Calculated properties

When polar orthorhombic HfO2 (space group 29) with cation-site Cd at 9.38% and compensating O vacancies on 4.69% of the O sublattice (zero external stress, random alloy modelled by one Hf29Cd3O61 SQS) is calculated with DFT (LDA) (remark: not checked against measurements), the average high-frequency dielectric constant ε_∞ is 5.09.
We ran r²SCAN+rVV10 on tetragonal (P42/nmc) Hf0.5Zr0.5O2 with La on 6.25% of the cation sites, compensating vacancies on 1.56% of the O sites and uncompensated vacancies on 1.56% of the O sites (stress-free, one quasi-random Hf15Zr15La2O62 cell) (remark: not checked against measurements; the tetragonal cell is distorted, and is tetragonal only on average; the cell is held, and may deform if free) and found that its average high-frequency dielectric constant ε_∞ is 5.09.
When Sc- and F-doped o-ZrO2 (Pca2₁), Sc on 3.12% of cation sites and F on 1.56% of anion sites (zero external stress, random alloy modelled by one Zr31ScO63F SQS) is calculated with DFT-PBEsol (remark: not checked against measurements), the average high-frequency dielectric constant ε_∞ is 5.47.
We ran r²SCAN+rVV10 on Ca-doped tetragonal (P42/nmc) ZrO2 with Ca on 3.12% of cation sites and compensating vacancies on 1.56% of O sites (-3% biaxial strain relative to the polar phase's (001) plane, lowest-energy orientation for this phase, one Zr31CaO63 SQS cell) (remark: not checked against measurements) and found that its average high-frequency dielectric constant ε_∞ is 5.04.
We ran DFT-PBEsol on 12.5 cat.% W-doped tetragonal Hf0.5Zr0.5O2 (P42/nmc) with compensating vacancies on 6.25% of cation sites (zero external stress, random alloy modelled by one Zr14Hf12W4O64 SQS) (remark: not checked against measurements; the tetragonal cell is distorted, and is tetragonal only on average) and found that its average high-frequency dielectric constant ε_∞ is 5.46.
When the polar Pca2₁ phase of Hf0.5Zr0.5O2 with 12.5 cat.% Al and 12.5 cat.% Nb (zero external stress, random alloy modelled by one Hf12Zr12Al4Nb4O64 SQS) is calculated with DFT (LDA) (remark: not checked against measurements), the average high-frequency dielectric constant ε_∞ is 5.38.
We ran DFT (LDA) on polar orthorhombic (Pca21) Hf0.5Zr0.5O2 with La on 3.12% of the cation sites, Al on 3.12% of the cation sites and compensating vacancies on 1.56% of the O sites (stress-free, one quasi-random Hf15Zr15LaAlO63 cell) (remark: not checked against measurements) and found that its average high-frequency dielectric constant ε_∞ is 5.29.
When monoclinic (P21/c) Hf0.5Zr0.5O2 with Er on 6.25% of the cation sites and compensating vacancies on 1.56% of the O sites (stress-free, one quasi-random Hf15Zr15Er2O63 cell) is calculated with DFT-PBEsol (remark: not checked against measurements), the average high-frequency dielectric constant ε_∞ is 5.03.
We ran DFT-r2SCAN on polar orthorhombic (Pca21) ZrO2 with Cr on 12.5% of the cation sites and compensating vacancies on 3.12% of the O sites (stress-free, one quasi-random Zr28Cr4O62 cell) (remark: not checked against measurements) and found that its average high-frequency dielectric constant ε_∞ is 5.10.
When monoclinic (P21/c) Hf0.5Zr0.5O2 with N on 3.12% of the anion sites and compensating vacancies on 1.56% of the O sites (stress-free, one quasi-random Hf16Zr16O61N2 cell) is calculated with DFT-HSE06 (remark: not checked against measurements), the average high-frequency dielectric constant ε_∞ is 4.45.
When polar orthorhombic (Pca21) ZrO2 with La on 6.25% of the cation sites and Nb on 6.25% of the cation sites (stress-free, one quasi-random Zr28La2Nb2O64 cell) is calculated with DFT-r2SCAN (remark: not checked against measurements), the average high-frequency dielectric constant ε_∞ is 5.09.
When t-Hf0.75Zr0.25O2 (space group P42/nmc) with uncompensated vacancies on 1.56% of the O sublattice (zero external stress, random alloy modelled by one Hf24Zr8O63 SQS) is calculated with DFT (LDA) (remark: not checked against measurements), the average high-frequency dielectric constant ε_∞ is 5.53.